Calculated properties

crystal & symmetry & system & functional & result \\
\hline
SnSi$_{5}$CGe$_{5}$ & Pmm2 & neutral point defect Va$_\text{Sn}$, 48-atom cell & r2SCAN+SOC & mean density of states in a window of roughly ±0.4 eV centred on E$_{F}$ 0.100 states/eV per atom \\
CaPtP & P-6m2 & point defect Ag$_\text{Pt}$, 25% Ag & rev-vdW-DF2 & mean density of states in a window of roughly ±0.4 eV centred on E$_{F}$ 0.357 states/eV per atom \\
Ca$_{2}$Cu$_{4}$ZnGe$_{3}$ & P-4m2 & point defect Ga$_\text{Zn}$, 1 in 4 & vdW-DF2 & mean density of states in a window of roughly ±0.4 eV centred on E$_{F}$ 0.399 states/eV per atom \\
Fe12CoGe3 & Pm-3m & - & OFR2 & mean density of states in a window of roughly ±0.4 eV centred on E$_{F}$ 0.882 states/eV per atom; spin polarization near the Fermi level -31.75 %; largest local spin magnetic moment μ$_{spin}$ 2.499 Bohr magnetons \\